Computed values

| Formula | System | Method | Remark | Result |
|---|---|---|---|---|
| alpha-cristobalite SiO2 (101) surface, single silanol coverage 4.9 /nm² | reaction O-H* + SiH3(NiPr2) → O-SiH3* + HNiPr2 (first ligand exchange), 1.63 nm² surface cell | transition-state theory on HSE06-D3(BJ)//r²SCAN+rVV10 | r2SCAN+rVV10 missed its lab check on barriers | log10 of the rate constant of crossing the barrier in s⁻¹ (from the adsorbed state, 100 °C) 6.3; log10 of the rate constant of crossing the barrier in s⁻¹ (from the adsorbed state, 200 °C) 7.5; log10 of the rate constant of crossing the barrier in s⁻¹ (from the adsorbed state, 300 °C) 8.3; log10 of the rate constant of crossing the barrier in s⁻¹ (from the adsorbed state, 400 °C) 8.9 |
| otherwise clean (10-10)-oriented GaN surface | reaction NH2* → NH* + H* (decomposition of an adsorbed fragment; the group's H moves to a surface N atom that is three or more bonds from its site, and its N atom bonds to a surface Ga atom that is two bonds from its site) at two bonded surface atoms (Ga-NH2 and N-H), 1.32 nm² surface cell | transition-state theory on HSE06-D3(BJ)//r²SCAN+rVV10 | r2SCAN+rVV10 missed its lab check on barriers | log10 of the rate constant of crossing the barrier in s⁻¹ (from an intermediate, 700 °C) 5.5; log10 of the rate constant of crossing the barrier in s⁻¹ (from an intermediate, 900 °C) 6.7; log10 of the rate constant of crossing the barrier in s⁻¹ (from an intermediate, 1100 °C) 7.6 |
| otherwise H-covered Si(001)-(2×1) with an in-plane strain of −1.5% | reaction Cl* + H* → HCl(g) (recombinative desorption; both atoms leave one Si atom) with both atoms from the first of two neighbouring top atoms that aren't dimerised (SiH-Cl and SiH-H), 2.29 nm² surface cell | transition-state theory on ωB97M-V//r²SCAN+rVV10 with a CCSD(T) cluster correction | r2SCAN+rVV10 missed its lab check on barriers | log10 of the rate constant of crossing the barrier in s⁻¹ (400 °C) -7.5; log10 of the rate constant of crossing the barrier in s⁻¹ (600 °C) -2.5; log10 of the rate constant of crossing the barrier in s⁻¹ (800 °C) 0.6; log10 of the rate constant of crossing the barrier in s⁻¹ (1000 °C) 2.7 |
| hydroxylated m-ZrO2(-111) (4.5 bridging OH nm⁻²) | reaction O-H* + O-Hf(NEtMe)3* → (O)2Hf(NEtMe)2* + HNEtMe (later ligand exchange; following O-H* + Hf(NEtMe)4 → O-Hf(NEtMe)3* + HNEtMe; the grafted Hf is bonded to two O of the surface), 1.33 nm² surface cell | transition-state theory on RPBE//r²SCAN+rVV10 | r2SCAN+rVV10 missed its lab check on barriers; the products lie above the transition state | log10 of the rate constant of crossing the barrier in s⁻¹ (100 °C) 5.5; log10 of the rate constant of crossing the barrier in s⁻¹ (200 °C) 7.2; log10 of the rate constant of crossing the barrier in s⁻¹ (300 °C) 8.2; log10 of the rate constant of crossing the barrier in s⁻¹ (400 °C) 9.0 |
| H/Ge(001)-(2×1) | reaction H* + H* → H2(g) (recombinative desorption; both atoms leave one Ge atom) with both atoms from the first of two neighbouring top atoms that aren't dimerised (GeH-H and GeH-H), 2.56 nm² surface cell | transition-state theory on rev-vdW-DF2//r²SCAN+rVV10 | r2SCAN+rVV10 missed its lab check on barriers | log10 of the rate constant of crossing the barrier in s⁻¹ (300 °C) 1.1; log10 of the rate constant of crossing the barrier in s⁻¹ (400 °C) 3.0; log10 of the rate constant of crossing the barrier in s⁻¹ (500 °C) 4.4 |
| Nb(110) with its terrace covered by 0.8 F per nm² | etch step *NbF2 + *F → NbF3(g) (the Nb is an adatom, and takes F from the terrace), 1.23 nm² surface cell | transition-state theory on rev-vdW-DF2//r²SCAN+rVV10 | not checked against measurements; the products lie above the transition state | log10 of the rate constant of crossing the barrier in s⁻¹ (25 °C) 2.2; log10 of the rate constant of crossing the barrier in s⁻¹ (250 °C) 6.9; log10 of the rate constant of crossing the barrier in s⁻¹ (600 °C) 9.4 |
| Si(110) surface with all other surface sites capped by H | reaction Si2H6(g) → SiH3* + SiH3* (dissociative adsorption) at two bonded surface atoms (bare Ge and bare Ge), 1.25 nm² surface cell | transition-state theory on rev-vdW-DF2//r²SCAN+rVV10 | r2SCAN+rVV10 missed its lab check on barriers | log10 of the rate constant of crossing the barrier in s⁻¹ (from the adsorbed state, 800 °C) 7.8; log10 of the rate constant of crossing the barrier in s⁻¹ (from the adsorbed state, 1000 °C) 8.4 |
| fluorinated wurtzite ZnO(10-10) with 11.9 F/nm² | ligand transfer F* + In(CH3)3 → CH3* + InF(CH3)2, which hands CH3 to a top Zn atom (originally bonded to 4 F and 1 O), 1.34 nm² surface cell | transition-state theory on rev-vdW-DF2//r²SCAN+rVV10 | r2SCAN+rVV10 missed its lab check on barriers; a higher saddle may lie on the way; the barrier may be largely the molecule's release from another site; the products lie above the transition state; the surface is metastable, as it has a lower form | log10 of the rate constant of crossing the barrier in s⁻¹ (from the adsorbed state, 150 °C) 8.5; log10 of the rate constant of crossing the barrier in s⁻¹ (from the adsorbed state, 250 °C) 9.3; log10 of the rate constant of crossing the barrier in s⁻¹ (from the adsorbed state, 350 °C) 9.9 |
| strained Si0.75Ge0.25(001)-(2×1):H, lattice-matched in plane to Si (strain −1.0%) | reaction H* + H* → H2(g) (recombinative desorption) at neighbouring atoms of two dimers in one row (Si-H and Ge-H), 2.36 nm² surface cell | transition-state theory on r²SCAN+rVV10 | this method missed its lab check on barriers; one random arrangement of the alloy | log10 of the rate constant of crossing the barrier in s⁻¹ (400 °C) -0.7; log10 of the rate constant of crossing the barrier in s⁻¹ (600 °C) 2.8; log10 of the rate constant of crossing the barrier in s⁻¹ (800 °C) 5.0; log10 of the rate constant of crossing the barrier in s⁻¹ (1000 °C) 6.5 |
| bare β-Ga2O3(010) | ligand transfer O* + SiF4 → O-SiF3* + F*, which hands F to a top Ga atom (originally bonded to 3 O), 1.37 nm² cell | transition-state theory on rev-vdW-DF2//r²SCAN+rVV10 | not checked against measurements; a higher saddle may lie on the way; the saddle covers only a later part of the step; the surface is metastable, as it has a lower form | log10 of the rate constant of crossing the barrier in s⁻¹ (from the adsorbed state, 150 °C) 11.3; log10 of the rate constant of crossing the barrier in s⁻¹ (from the adsorbed state, 250 °C) 11.6; log10 of the rate constant of crossing the barrier in s⁻¹ (from the adsorbed state, 350 °C) 11.8 |
| Pt(111) with its terrace covered by 3.7 Cl per nm² | etch step *PtCl2 + *Cl → PtCl3(g) (the Pt is an adatom, and takes Cl from the terrace), 1.07 nm² surface cell | transition-state theory on RPBE//r²SCAN+rVV10 | not checked against measurements; its electronic state is in doubt; the products lie above the transition state | log10 of the rate constant of crossing the barrier in s⁻¹ (25 °C) 5.6; log10 of the rate constant of crossing the barrier in s⁻¹ (250 °C) 8.5; log10 of the rate constant of crossing the barrier in s⁻¹ (600 °C) 10.1 |
| hydroxylated α-Al2O3(0001), with 15.3 bridging OH per nm² | reaction O-H* + SiCl4 → O-SiCl3* + HCl (first ligand exchange), 1.37 nm² cell | transition-state theory on HSE06-D3(BJ)//r²SCAN+rVV10 | r2SCAN+rVV10 missed its lab check on barriers | log10 of the rate constant of crossing the barrier in s⁻¹ (from the adsorbed state, 300 °C) 5.3; log10 of the rate constant of crossing the barrier in s⁻¹ (from the adsorbed state, 400 °C) 6.2 |
| β-Si3N4(0001) with 6.0 NH2 and 6.0 NH per nm² | reaction N-SiH2(NEt2)* + NH3 → N-SiH2(NH2)* + HNEt2 (co-reactant's ligand exchange; following N-H* + SiH2(NEt2)2 → N-SiH2(NEt2)* + HNEt2; the grafted Si is bonded to one NH of the surface), 1.50 nm² cell | transition-state theory on rev-vdW-DF2//r²SCAN+rVV10 | r2SCAN+rVV10 missed its lab check on barriers | log10 of the rate constant of crossing the barrier in s⁻¹ (from the adsorbed state, 300 °C) 1.3 |
| H/Si(001)-(2×1) | reaction H* + H* → H2(g) (recombinative desorption) at neighbouring atoms of two dimers in one row (Si-H and C-H), 2.36 nm² surface cell | transition-state theory on HSE06-D3(BJ)//r²SCAN+rVV10 with a ωB97M-V cluster correction | r2SCAN+rVV10 missed its lab check on barriers | log10 of the rate constant of crossing the barrier in s⁻¹ (400 °C) -12.6; log10 of the rate constant of crossing the barrier in s⁻¹ (600 °C) -6.5; log10 of the rate constant of crossing the barrier in s⁻¹ (800 °C) -2.8; log10 of the rate constant of crossing the barrier in s⁻¹ (1000 °C) -0.1 |
| Ru(0001) with its terrace covered by 4.0 O per nm² | etch step *RuO + *O → RuO2(g) (the Ru is an adatom, and takes O from the terrace), 1.01 nm² surface cell | transition-state theory on RPBE//r²SCAN+rVV10 | not checked against measurements; the products lie above the transition state | log10 of the rate constant of crossing the barrier in s⁻¹ (25 °C) 5.8; log10 of the rate constant of crossing the barrier in s⁻¹ (250 °C) 8.9; log10 of the rate constant of crossing the barrier in s⁻¹ (600 °C) 10.6 |
| Si(001)-(2×1) with no spectator adsorbates around the reaction site | reaction Cl* + H* → HCl(g) (recombinative desorption) at the two atoms of one dimer (Si-Cl and Sn-H), 2.36 nm² surface cell | transition-state theory on RPBE//r²SCAN+rVV10 | r2SCAN+rVV10 missed its lab check on barriers; the products lie above the transition state | log10 of the rate constant of crossing the barrier in s⁻¹ (400 °C) 1.2; log10 of the rate constant of crossing the barrier in s⁻¹ (600 °C) 4.0; log10 of the rate constant of crossing the barrier in s⁻¹ (800 °C) 5.7; log10 of the rate constant of crossing the barrier in s⁻¹ (1000 °C) 6.9 |
| amorphous InGaZnO4 with 6.9 OH per nm² | reaction O-H* + O-MoO2Cl* → (O)2MoO2* + HCl (later ligand exchange; following O-H* + MoO2Cl2 → O-MoO2Cl* + HCl; the grafted Mo is bonded to one O and one OH of the surface), 1.16 nm² cell | transition-state theory on HSE06-D3(BJ)//r²SCAN+rVV10 | r2SCAN+rVV10 missed its lab check on barriers; one patch of a glass that a learned potential made; the products lie above the transition state | log10 of the rate constant of crossing the barrier in s⁻¹ (100 °C) 5.4; log10 of the rate constant of crossing the barrier in s⁻¹ (200 °C) 6.9; log10 of the rate constant of crossing the barrier in s⁻¹ (300 °C) 7.8; log10 of the rate constant of crossing the barrier in s⁻¹ (400 °C) 8.5 |
| clean Mo(110) | reaction C5H5* → C5H4* + H* (ligand's decomposition on a metal; following CpH → C5H5* + H), 1.12 nm² surface cell | transition-state theory on r²SCAN+rVV10 | - | log10 of the rate constant of crossing the barrier in s⁻¹ (100 °C) 3.2; log10 of the rate constant of crossing the barrier in s⁻¹ (200 °C) 5.4; log10 of the rate constant of crossing the barrier in s⁻¹ (300 °C) 6.8; log10 of the rate constant of crossing the barrier in s⁻¹ (400 °C) 7.8 |
| H-covered Si(001)-2×1, with one P atom just under the site | reaction Si3H8(g) + H* → SiH3* + Si2H6(g) (exchange with a surface group; the molecule's Si atom gives one of its own H atoms to the leaving group, and takes the surface's) at a surface Si atom, 2.36 nm² cell | transition-state theory on rev-vdW-DF2//r²SCAN+rVV10 | not checked against measurements; its electronic state is in doubt; other bonds change too | log10 of the rate constant of crossing the barrier in s⁻¹ (from the adsorbed state, 800 °C) 7.1; log10 of the rate constant of crossing the barrier in s⁻¹ (from the adsorbed state, 1000 °C) 8.2 |
| hydroxylated m-HfO2(001) (7.6 bridging OH nm⁻²) | reaction O-H* + O-Hf(NEtMe)3* → (O)2Hf(NEtMe)2* + HNEtMe (later ligand exchange; following O-H* + Hf(NEtMe)4 → O-Hf(NEtMe)3* + HNEtMe; the grafted Hf is bonded to two O and one OH of the surface), 1.06 nm² surface cell | transition-state theory on ωB97M-V//r²SCAN+rVV10 | r2SCAN+rVV10 missed its lab check on barriers | log10 of the rate constant of crossing the barrier in s⁻¹ (100 °C) 5.7; log10 of the rate constant of crossing the barrier in s⁻¹ (200 °C) 7.2; log10 of the rate constant of crossing the barrier in s⁻¹ (300 °C) 8.2; log10 of the rate constant of crossing the barrier in s⁻¹ (400 °C) 8.9 |